Calculations on Ga<sub>3</sub>Al<sub>3</sub>P<sub>2</sub>As<sub>4</sub> (#8) with PET-OMat-S (machine-learned potential) yield a minimum optical phonon frequency ω<sub>min</sub> at the Γ point (imaginary modes negative) of 66.33 cm^-1.

With DFT (PBE), we obtain for ZnPbTe<sub>2</sub> (#166) a minimum optical phonon frequency ω<sub>min</sub> at the Γ point (imaginary modes negative) of 38.81 cm^-1.

With DFT (PBE), we obtain for VHfSi (#216) a minimum optical phonon frequency ω<sub>min</sub> at the Γ point (imaginary modes negative) of 176.2 cm^-1.

Calculations on MoZrS<sub>4</sub> (#187) with GFN1-xTB (tight binding) (remark: doubtful: it relaxed to a cell whose proportions differ from the given one's by over 8%) yield a minimum optical phonon frequency ω<sub>min</sub> at the Γ point (imaginary modes negative) of 25.21 cm^-1.

Calculations on AlCu (#123) with PBE+rVV10L yield a minimum optical phonon frequency ω<sub>min</sub> at the Γ point (imaginary modes negative) of 229.1 cm^-1.

Calculations on AlGaPSb (#25) with SevenNet-0 (machine-learned potential) yield a minimum optical phonon frequency ω<sub>min</sub> at the Γ point (imaginary modes negative) of 82.36 cm^-1.

With MACE-MPA-0 (machine-learned potential), we obtain for AlInTi<sub>4</sub>P<sub>2</sub> (#187) a minimum optical phonon frequency ω<sub>min</sub> at the Γ point (imaginary modes negative) of 80.75 cm^-1.

Calculations on WMoS2Se2 (Pm) (-4.5% biaxial strain in the (001) plane) with SevenNet-l3i5+D3(BJ) (machine-learned potential) yield a minimum optical phonon frequency ω<sub>min</sub> at the Γ point (imaginary modes negative) of 109.3 cm^-1.

Calculations on tetragonal BTO (#99) (at 2 GPa) with rigid-ion Morse (force field) (remark: doubtful) yield a minimum optical phonon frequency ω<sub>min</sub> at the Γ point (imaginary modes negative) of 195.2 cm^-1.

With PBE+D2, we obtain for AlN (Fm-3m) (+1.6% biaxial strain in the (111) plane) a minimum optical phonon frequency ω<sub>min</sub> at the Γ point (imaginary modes negative) of 420.9 cm^-1.

With SevenNet-l3i5 (machine-learned potential), we obtain for Au<sub>4</sub>BeO<sub>6</sub> (#166) a minimum optical phonon frequency ω<sub>min</sub> at the Γ point (imaginary modes negative) of -206.4 cm^-1.

With CHGNet 0.3.0 (machine-learned potential), we obtain for NiAs-type niobium monosulfide (#194) (+1% biaxial strain in the (0001) plane) a minimum optical phonon frequency ω<sub>min</sub> at the Γ point (imaginary modes negative) of -91.75 cm^-1.

Calculations on Bi<sub>2</sub>GaTl (#115) with DFT (PBEsol) yield a minimum optical phonon frequency ω<sub>min</sub> at the Γ point (imaginary modes negative) of 17.70 cm^-1.

With PET-OMAD-S (machine-learned potential), we obtain for ordered Ta<sub>0.5</sub>Nb<sub>0.5</sub>N (#10) a minimum optical phonon frequency ω<sub>min</sub> at the Γ point (imaginary modes negative) of -211.0 cm^-1.

Calculations on AlB2-type NbB2 (P6/mmm) with PET-OMAD-S (machine-learned potential) yield a minimum optical phonon frequency ω<sub>min</sub> at the Γ point (imaginary modes negative) of 402.5 cm^-1.

With PET-MAD-S 1.6 (machine-learned potential), we obtain for ordered Si<sub>0.5</sub>Ge<sub>0.5</sub> (#166) (-0.5% biaxial strain in the (0001) plane) a minimum optical phonon frequency ω<sub>min</sub> at the Γ point (imaginary modes negative) of 81.17 cm^-1.